First-principles data

We ran r2SCAN with independent particles and HSEsol's gap, at 1064 nm on Cl6Cu2Ga2Hg3S2 [P-1] (gap: own, wavelength: 1064, thickness: 500) and found that its refractive index n at 1064 nm (below the direct band gap) is 2.20 and its refractive-index anisotropy Δn at 1064 nm (when below the direct energy gap) is 0.730.